{"compound": "trigonal intermetallic Fe₂Pd₃Al₆", "space_group": "P-3m1", "method": "DFT (r2SCAN)", "formation energy per atom [eV per atom]": -0.57}
{"compound": "orthorhombic manganese hafnium tantalum nitride (MnHf₂TaN₅)", "space_group": "Cmcm", "method": "DFT (r2SCAN)", "formation energy per atom [eV per atom]": -1.33}
{"compound": "cubic intermetallic Co₂TaAl", "space_group": "Fm-3m", "method": "r²SCAN+rVV10", "formation energy per atom [eV per atom]": -0.50}
{"compound": "orthorhombic cobalt palladium selenide (CoPd₂Se₂)", "space_group": "Ibam", "method": "DFT (r2SCAN)", "formation energy per atom [eV per atom]": -0.25}
{"compound": "triclinic bismuth platinum oxide (BiPtO₄)", "space_group": "P1", "method": "r²SCAN+rVV10", "formation energy per atom [eV per atom]": -0.94}
{"compound": "monoclinic vanadium selenide (V₃Se₅)", "space_group": "C2/c", "method": "r²SCAN+rVV10", "formation energy per atom [eV per atom]": -0.91}
{"compound": "orthorhombic Mn₂MgNa₂P₂H₂", "space_group": "Cmce", "method": "DFT (r2SCAN)", "formation energy per atom [eV per atom]": -0.57}
{"compound": "monoclinic Ge₃S₅", "space_group": "P2₁/c", "method": "r²SCAN+rVV10", "formation energy per atom [eV per atom]": -0.38}
{"compound": "rhombohedral strontium lead hafnium oxide (SrPbHf₂O₆)", "space_group": "R3", "method": "DFT (r2SCAN)", "formation energy per atom [eV per atom]": -3.20}
{"compound": "α-MgH₂", "method": "DFT (r2SCAN)", "formation energy per atom [eV per atom]": -0.27, "experiment": "formation enthalpy = -75.3 kJ/mol, or -0.26 eV/atom (298.15 K)"}
{"compound": "CrB-type NbB", "space_group": "Cmcm", "system": "treated as non-magnetic", "method": "DFT (r2SCAN)", "formation energy per atom [eV per atom]": -0.85}
{"compound": "orthorhombic yttrium magnesium palladium oxide (Y₂MgPdO₅)", "space_group": "Pna2₁", "method": "DFT (r2SCAN)", "formation energy per atom [eV per atom]": -2.85}
{"compound": "VCuSi", "space_group": "P21/c", "method": "DFT (r2SCAN)", "formation energy per atom [eV per atom]": -0.34}
{"compound": "monoclinic As₂TeS₂", "space_group": "C2", "method": "r²SCAN+rVV10", "formation energy per atom [eV per atom]": -0.11}
{"compound": "Cs3Bi2Cu3S6", "space_group": "P21/c", "method": "r²SCANh", "formation energy per atom [eV per atom]": -0.76}
{"compound": "tetragonal cesium mercury manganese chloride (Cs₂HgMnCl₆)", "space_group": "I4/mmm", "method": "hybrid DFT (HSE06)", "formation energy per atom [eV per atom]": -1.58}
{"compound": "hexagonal manganese iridium boride (MnIrB)", "space_group": "P-62m", "method": "DFT (r2SCAN)", "formation energy per atom [eV per atom]": -0.38}
{"compound": "O1-NiO₂", "method": "DFT (r2SCAN)", "formation energy per atom [eV per atom]": -0.88}
{"compound": "monoclinic manganese fluoride (Mn₂F₅)", "space_group": "C2/m", "method": "r²SCAN+U", "formation energy per atom [eV per atom]": -2.85}
{"compound": "cubic iron silicide (FeSi₂)", "space_group": "Fm-3m", "method": "DFT (r2SCAN)", "formation energy per atom [eV per atom]": -0.08, "experiment": "FeSi2 (β, Cmce): formation enthalpy = -81.2 kJ/mol"}
{"compound": "SnMo6S8", "space_group": "R-3", "method": "r²SCAN+rVV10", "formation energy per atom [eV per atom]": -0.76}
{"compound": "orthorhombic copper indium zirconium telluride (CuInZrTe₄)", "space_group": "Cmcm", "method": "r²SCAN+rVV10", "formation energy per atom [eV per atom]": -0.52}
{"compound": "monoclinic SrTiO₅Te", "space_group": "P2₁/c", "method": "DFT (r2SCAN)", "formation energy per atom [eV per atom]": -2.52}
{"compound": "rhombohedral Si₂O₃NH", "space_group": "R3m", "method": "r²SCAN+rVV10", "formation energy per atom [eV per atom]": -2.23}
{"compound": "monoclinic copper tantalum oxide (CuTaO₃)", "space_group": "C2/m", "method": "DFT (r2SCAN)", "formation energy per atom [eV per atom]": -2.28}
{"compound": "tetragonal ordered Hg₀.₂₅Cd₀.₂₅Zn₀.₅Te", "space_group": "I-42m", "method": "r²SCAN+rVV10", "formation energy per atom [eV per atom]": -0.42}
{"compound": "orthorhombic Mg₂(CH₂O₂N)(BO₃)", "space_group": "Ama2", "method": "r²SCAN+rVV10", "formation energy per atom [eV per atom]": -1.93}
{"compound": "LiCa6Ni3O12", "space_group": "R32", "method": "DFT (r2SCAN)", "formation energy per atom [eV per atom]": -2.33}
{"compound": "LaGaTe3", "space_group": "Cmcm", "method": "r²SCAN+rVV10", "formation energy per atom [eV per atom]": -1.02}
{"compound": "tetragonal AcSbS₃", "space_group": "I4/mcm", "method": "r²SCAN+rVV10", "formation energy per atom [eV per atom]": -1.28}
{"compound": "orthorhombic barium zirconium selenide (BaZrSe₃)", "space_group": "Pnma", "method": "r²SCAN+rVV10", "formation energy per atom [eV per atom]": -1.96}
{"compound": "monoclinic intermetallic Fe₄Ni₂Pt", "space_group": "C2/m", "method": "DFT (r2SCAN)", "formation energy per atom [eV per atom]": -0.09}